At the DFT (r2SCAN) level, hexagonal perovskite Ba<sub>5</sub>Ta<sub>4</sub>O<sub>15</sub> (on the r2SCAN+rVV10 structure) (remark: of the electrons alone, at long wavelengths) shows a refractive index of 2.10 and a birefringence of 0.110.